Within DFT (LDA), a neutral P monovacancy (site 2 of 2) in Rb<sub>2</sub>P<sub>3</sub> (space group No. 69) (in the phosphorus-rich limit, using a cell of 30 atoms) (remark: doubtful: it includes the strain energy of another functional's geometry) is found to have a formation energy of 1.84 eV.
Within r²SCAN+D3(BJ)-ATM, V4InAlC2 (space group P-6m2) is found to have an E<sub>form</sub> of -0.53 eV atom⁻¹.
the UCuBi<sub>2</sub>(1 0 0) surface (space group No. 129) (9.0-Å-thick slab) was studied in DFT-PBEsol (remark: not the ground state), where its net magnetic moment μ equals 0.63 Bohr magnetons per atom.
Within DFT (r2SCAN), MgZrO<sub>3</sub> (magnesium zirconate) (space group No. 62) is found to have a hole conductivity effective mass (directional harmonic mean) of 0.913 mₑ.
Within DFT (r2SCAN), LaPtAs (space group No. 187) is found to have a length of lattice vector a of 4.364 angstrom and a c-axis length of 4.102 angstrom.
Within hybrid DFT (HSE06), a neutral Y monovacancy in YAlN<sub>2</sub> (space group No. 115) (32 atoms/cell) is found to have a calculated max. energy gap near E<sub>F</sub> of 0.651 eV, a calculated HOMO-LUMO gap of 0.651 eV, a net μ<sub>spin</sub> per cell of 3 μ_B and a largest atomic spin magnetic moment of 0.559 μ_B.
The point defect V_{Au}[0] in Co₃AuN (space group Pm-3m) (35 atoms/cell) was studied in DFT (r2SCAN), where its average outward breathing displacement of the defect's nearest neighbours equals -0.016 angstrom and its max. displacement of host atoms equals 0.023 angstrom.
the Zr<sub>2</sub>ZnN(0 0 1) surface (space group No. 63) (8.8-Å-thick slab) was studied in HISS, where its work function φ equals 3.47 eV.
the V<sub>3</sub>Cu(0 1 0) surface (space group No. 65) (9.7-Å-thick slab) was studied in HISS, where its calculated bandgap equals 0.00 eV.
Within DFT (LDA), Pt<sub>12</sub>Ni<sub>3</sub>Cu (space group No. 123) is found to have a density of states N(E) averaged over approximately E<sub>F</sub> ± 0.4 eV of 1.398 states/eV per atom, a spin polarization near E<sub>F</sub> of -15.24 % and a largest atomic spin magnetic moment of 0.544 μ_B.
Sr<sub>3</sub>Ti<sub>2</sub>RuO<sub>9</sub> (space group No. 65) was studied in PBEsol+DMFT, where its highest long-lived on-site d-electron moment in the paramagnetic (PM) phase equals 1.262 μ_B and its largest instantaneous d-shell magnetic moment equals 1.866 μ_B.
A S substitutional on Se in Al<sub>2</sub>GeSe (space group No. 122) (1/10 substitution) was studied in DFT (r2SCAN), where its substitution energy equals -0.25 eV.
Within DFT (r2SCAN), an Ag substitutional on Si (site 2 of 3) in SiO<sub>2</sub> (silicon dioxide) (space group No. 12) (1/12 substitution) is found to have a substitution energy of 12.77 eV.
orthorhombic BTO was studied in HSE12, where its calculated max. energy gap near E<sub>F</sub> equals 4.314 eV and its calculated HOMO-LUMO gap equals 4.314 eV. Experiment gives BaTiO3 (perovskite, P4mm) a band gap of 3.3 eV (approximate).
A neutral Mn monovacancy in Mn<sub>2</sub>Fe<sub>3</sub>Ni<sub>5</sub> (space group No. 10) (30 atoms/cell) was studied in SOGGA11 (remark: doubtful: the cells may be in different spin or electronic states, so their differences needn't come from the stated change), where its density of states N(E) averaged over approximately E<sub>F</sub> ± 0.4 eV equals 1.187 states/eV per atom.
Within r²SCAN+SOC, Al substituting for Hg in CdHgSTe (space group I212121) (1 in 8) (remark: doubtful: it includes the strain energy of another functional's geometry) is found to have a substitution energy of -0.84 eV.
Within MS-B86bl, the TiAuAl(11-20) surface (space group No. 187) (10.9-Å-thick slab) is found to have a density of states N(E) averaged over approximately E<sub>F</sub> ± 0.2 eV of 0.985 states/eV per atom.
Co3TlInO8 (space group Cm) was studied in DFT (r2SCAN), where its density of states N(E) averaged over approximately E<sub>F</sub> ± 0.4 eV equals 0.507 states/eV per atom, its spin polarization near E<sub>F</sub> equals -44.53 %, its Voigt–Reuss–Hill shear modulus equals 54.99 GPa, its Hill Young's modulus E<sub>H</sub> equals 149.7 GPa, its largest atomic spin magnetic moment equals 0.326 μ_B and its energy relative to the composition-weighted average of Co<sub>3</sub>In<sub>2</sub>O<sub>8</sub> and Co<sub>3</sub>Tl<sub>2</sub>O<sub>8</sub> in their C2/m forms equals 4.758 meV/atom.
Within hybrid DFT (HSE06), the ScTi<sub>2</sub>Ru<sub>3</sub>(1 0 1) surface (space group No. 123) (11.7-Å-thick slab) is found to have a work function φ of 3.62 eV.
Within rev-vdW-DF2, Sr<sub>2</sub>Ni<sub>3</sub> (space group No. 64) is found to have a density of states N(E) averaged over approximately E<sub>F</sub> ± 0.4 eV of 0.854 states/eV per atom.
Within DFT (LDA), CuV<sub>2</sub>F<sub>12</sub> (space group No. 2) (remark: doubtful) is found to have an average electron effective mass of 7.47 mₑ.
the InBiSe<sub>2</sub>(10-10) surface (space group No. 166) (11.0-Å-thick slab) was studied in hybrid DFT (HSE06), where its calculated bandgap equals 0.56 eV.
the Ru<sub>3</sub>CoAl<sub>4</sub>(1 0 0) surface (space group No. 139) (6.2-Å-thick slab) was studied in DFT (r2SCAN), where its work function φ equals 4.85 eV.
Within PET-OMat-S (machine-learned potential), the Cr<sub>4</sub>N(0 1 0) surface (space group No. 43) (4.6-Å-thick slab) is found to have a γ<sub>surf</sub> of 2.44 J/m².